Calculated properties

η-AuSn4 (Ccce, No. 68), uniaxially strained by +1.6% along [100], zero transverse strain by DFT-PBEsol → lowest optical phonon at the zone centre (negative if imaginary) 30.21 cm⁻¹
SnO (Pmn21) by DFT (LDA) (remark: doubtful: it relaxed to a cell whose proportions differ from the given one's by over 8%) → lowest optical phonon at the zone centre (negative if imaginary) 99.48 cm⁻¹